DFT results

zinc-blende aluminum arsenide (space group F-43m), substitutional sodium impurity at the aluminum site (NaAl) by DD-RSH-CAM -> nearest-neighbor Na-As distance (charge state -2) 2.59 Å, displacement of Na from the lattice site in charge state -2 0.03 Å
ZB indium arsenide, substitutional sodium impurity at the indium site (NaIn) by DD-RSH-CAM (remark: this charge state isn't settled) -> nearest-neighbor Na-As distance (charge state 0) 2.73 Å, displacement of Na from the lattice site in charge state 0 0.73 Å, nearest-neighbor Na-As distance (charge state -1) 2.67 Å, displacement of Na from the lattice site in charge state -1 0.56 Å